At the r2SCAN+rVV10 level, the band of the antisymmetric deformation of SnH3 bonded to Si (2 modes per cell) at the reacting site after the step SnH4(g) → SnH3* + H* (at the two atoms of one dimer (bare Si and bare Si)) on bare Si(001) slab with the (2×1) reconstruction (2.4 nm² cell) (remark: the product may have lower forms) shows an intensity-weighted ⟨ν̃_harm⟩ of 707 cm^-1 and an ω_harm (D in place of H) of 502 cm^-1. According to r2SCAN+rVV10, the band of the N-H stretch of weakly hydrogen-bonded NH bonded to two Si (one mode per cell) at the reacting site before the step N-H* + SiMe3Cl → N-SiMe2Cl* + CH4 on (0001)-oriented β-Si3N4 with 6.0 NH2 and 6.0 NH surface species per nm² (1.5 nm² cell) (remark: such values missed their lab check in r2SCAN+rVV10) has a vibrational frequency in the harmonic approximation of 3395 cm^-1 and an ω_harm (D in place of H) of 2480 cm^-1. At the PBEsol at r2SCAN's lattice level, the boron–hydrogen complex (B(C)–H(i)) in 4H-carborundum (P63mc) (4H polytype, charge 0, Cs symmetry, local vibrational mode: the 2nd highest of 2, a bend or wag of H across its bond to B) shows a vibrational frequency in the harmonic approximation of 1372 cm^-1. According to PBEsol at r2SCAN's lattice, interstitial N next to interstitial N in monoclinic HfO2 (P21/c) (charge +2, at a 3-fold site of O, C1 symmetry, local vibrational mode: the highest of 4, shared by the defect's N and N) (remark: its lab check passed, but had no case like this) has a vibrational frequency in the harmonic approximation of 1648 cm^-1.